an extra Al atom in amorphous SnO2 (charge +3, mean over cells) was studied in PBEsol on r2SCAN geometries (remark: not checked against measurements; a learned potential made the glass; charge or spin leaves the guest in some cells; a lower path may be missing), where its barrier for 10 Å migration out of its deepest site equals 2.89 eV.